Calculated properties

- gas-phase dissociative electron attachment e⁻ + SiMe(OEt) → Si(OEt)⁻ + CH3: r2SCAN-D4//ωB97X-D3(BJ) (remark: not checked against measurements) 0 K thermochemical threshold energy 2.29 eV
- gas-phase ion-pair formation e⁻ + Si(O)Me → SiMe⁺ + O⁻ + e⁻: CCSD(T)//ωB97X-D3(BJ) (remark: not checked against measurements) 0 K thermochemical threshold energy 11.69 eV
- gas-phase dissociative electron attachment e⁻ + MoCl(NCMe) → Mo(NCMe)⁻ + Cl, NCMe: acetonitrile: r2SCAN-D4//ωB97X-D3(BJ) (remark: not checked against measurements; a ground state's spin is unsure) 0 K thermochemical threshold energy 3.85 eV
- electron-induced dipolar dissociation (DD) of an isolated Rh(O2CH) molecule into Rh⁺ and [O2CH]⁻: B2GP-PLYP-D3(BJ)//ωB97X-D3(BJ) (remark: not checked against measurements; an atom's spin-orbit lowering may be too small) 0 K thermochemical threshold energy 7.60 eV
- gas-phase dissociative ionization e⁻ + GaMe2(nPr) → GaMe2⁺ + nPr + 2 e⁻: r2SCAN-D4//ωB97X-D3(BJ) (remark: not checked against measurements) 0 K thermochemical threshold energy 8.79 eV
- ionizing electron–HfCl3(NSi2H6) collision in the gas phase that yields the HfCl3 cation, a neutral NSi2H6 fragment and 2 free electrons: B2GP-PLYP-D3(BJ)//ωB97X-D3(BJ) (remark: not checked against measurements) 0 K thermochemical threshold energy 12.99 eV
- the gas-phase ion-pair formation e⁻ + ReF4 → ReF3⁺ + F⁻ + e⁻: r2SCAN-D4//ωB97X-D3(BJ) (remark: not checked against measurements) 0 K thermochemical threshold energy 10.37 eV
- the gas-phase dissociative ionization e⁻ + MoO2(NEtMe) → MoO2 + NEtMe⁺ (rearranged) + 2 e⁻: ωB97M-V//ωB97X-D3(BJ) (remark: not checked against measurements) 0 K thermochemical threshold energy 9.02 eV